DFT results

compound & symmetry & system & functional & remark & result \\
\hline
Ni$_{3}$Ru$_{5}$ & P3m1 & copper substituting for ruthenium (CuRu) (site 2 of 5), 5% Cu & AM05 & - & electronic density of states near the Fermi level (within about 0.4 eV) 1.282 states/eV per atom; spin polarization P close to the Fermi level -2.91 %; largest local magnetic moment (spin contribution) 0.098 μ_B \\
BaCaCdAsBi & Cmc21 & - & LDA & doubtful: it includes the strain energy of another functional's geometry & formation energy from the elements -0.89 eV atom⁻¹ \\
Mg5Rh4In & P4/mmm & (110) surface, 6.6 Å film & HISS & doubtful: it includes the strain energy of another functional's geometry & surface energy γ 1.48 J/m2 \\
Ni$_{3}$ZrSi$_{2}$ & P6/mmm & hafnium substituting for zirconium (HfZr), 1 in 6 & PBEsol+DMFT & - & largest local d moment surviving at long times in the paramagnet 0.125 μ_B; largest instantaneous d-electron local moment 1.000 μ_B \\
Gd$_{2}$SCl$_{4}$ & C2/c & (001)-oriented surface, 10.3 Å film & HISS & - & largest local magnetic moment (spin contribution) 7.003 μ_B \\
Ag$_{5}$Pd$_{7}$ & Pmm2 & lithium substituting for palladium (LiPd) (site 1 of 5), 1 in 21 & GGA-PBEsol & - & substitution energy -0.79 eV \\
Bi$_{2}$SrO$_{4}$ & C2/m & zirconium substituting for bismuth (ZrBi) (site 2 of 2), 1 in 8 & DD-r2SCANH & - & calculated occupied-unoccupied gap 2.149 eV; cell spin magnetic moment 1 μ_B \\
Cd7Se5Te2 & I-4m2 & neutral Cd-on-Te antisite, 28-atom cell, from the pure elements & r2SCAN+rVV10 & doubtful: it includes the strain energy of another functional's geometry & defect formation enthalpy ΔH$_{f}$ 3.34 eV \\
MgCdZn2O4 & Pmm2 & Al substituting for Zn, 1 in 8 & r²SCAN & doubtful & substitution energy -3.32 eV \\
Ni$_{7}$CoGe$_{4}$ & Pm & - & r2SCAN+rVV10 & - & electronic density of states near the Fermi level (within about 0.4 eV) 0.470 states/eV per atom \\
GaB$_{4}$P$_{5}$ & Imm2 & neutral boron vacancy defect (VB) (site 2 of 2), 30-atom cell & r2SCAN+D3(BJ) & - & calculated largest energy gap near the Fermi level 0.303 eV; calculated occupied-unoccupied gap 0.000 eV \\
Sr2PbO4-type manganese orthogermanate & - & (010)-oriented surface, 13.9 Å film & GGA-PBEsol & not the ground state & electronic density of states near the Fermi level (within about 0.2 eV) 0.165 states/eV per atom; spin polarization P close to the Fermi level 60.30 % \\